Calculated properties

| crystal | symmetry | system | method | remark | density of electronic states g(E) within roughly 0.4 eV on either side of the Fermi level [states/eV per atom] |
|---|---|---|---|---|---|
| tungsten boride (W₂B) | I4/mcm, #140 | Y_W, site fraction 1/16 | M11-L | - | 0.425 |
| lithium lanthanum germanide (LiLaGe₂) | Pnma, #62 | As_Ge (4-fold site), site fraction 1/16 | GGA-PBEsol | - | 0.320 |
| intermetallic ZrV₄IrGa₂ | I4/mmm, #139 | - | HSE06 | - | 0.684 |
| titanium niobium nitride (Ti₃NbN) | R-3m, #166 | - | LDA | - | 0.716 |
| strontium zirconium aluminum oxide (Sr₂ZrAlO₆) | Fm-3m, #225 | neutral V_Zr, calculated in a cell of 40 atoms | r2SCAN+SOC | - | 0.809 |
| ordered Zr₀.₂₅Ti₀.₇₅Fe | P4/mmm, #123 | neutral Zr_Ti (site 2 of 3), calculated in a cell of 32 atoms | HSE06 | doubtful | 0.165 |
| intermetallic Ca₂Au₃InGa₄ | P-4m2, #115 | neutral Ca_Au (5-fold site), calculated in a cell of 30 atoms | HISS | - | 0.318 |
| intermetallic YRuGa₃ | Pm-3m, #221 | Zn_Ga (10-fold site), site fraction 1/18 | HISS | - | 0.322 |